Within r2SCAN, rhombohedral La4RhAgAu2 (R-3m, rhombohedral) is found to have a formation energy per atom of -0.67 eV per atom. Within r2SCAN, Ti3RhPdIn3 (P-6) is found to have an electronic density of states at the Fermi level N(E_F) of 0.72 per eV per atom.